{"formula": "LaZnFeTiO6", "sg": "Pc", "xc": "r²SCAN+U", "avg. Bader vol. (La) [Å3]": 17.0, "avg. Bader vol. (Zn) [Å3]": 10.8, "avg. Bader vol. (Fe) [Å3]": 8.3, "avg. Bader vol. (Ti) [Å3]": 7.3, "avg. Bader vol. (O) [Å3]": 12.9}
{"formula": "CaPd6Sn", "sg": "P-6m2", "xc": "r2SCAN", "PDOS(EF) of calcium 3d orbitals per eV per atom of Ca": 0.11, "PDOS(EF) of palladium 4d orbitals per eV per atom of Pd": 0.17, "PDOS(EF) of tin 5s orbitals per eV per atom of Sn": 0.084, "PDOS(EF) of tin 5p orbitals per eV per atom of Sn": 0.21}
{"formula": "K3Ca2USe6", "sg": "C2/m", "xc": "r²SCAN+rVV10", "number of electrons in occupied 3p states per K atom": 6.0, "centroid of the occupied K 3p PDOS (E_VBM = 0) [eV]": -13.04, "number of electrons in occupied 6d states per U atom": 2.6, "number of electrons in occupied 5f states per U atom": 2.8, "centroid of the occupied U 5f PDOS (E_VBM = 0) [eV]": -0.55, "number of electrons in occupied 4p states per Se atom": 5.0}
{"formula": "Tm3Ru4Ge13", "sg": "Pm-3n", "xc": "r2SCAN", "mean net atomic charge of Tm from Bader analysis [e]": 1.68, "mean net atomic charge of Ru from Bader analysis [e]": -0.81, "mean net atomic charge of Ge from Bader analysis [e]": -0.14}